GGA-PBE run on bcc Ga (Im-3m) (remark: doubtful) finished: energy relative to the Cmce structure = 19.52 meV/atom
vdW-DF-cx run on PbO (Fm-3m) (remark: doubtful: the reference from which the result counts may be unsound) finished: energy relative to the Cmce structure = 77.28 meV/atom